We ran r²SCAN on Fe5RuTa6 (Cmmm) and found that its magnetisation is 0.38 T and its spin polarisation at Fermi level is 62 %.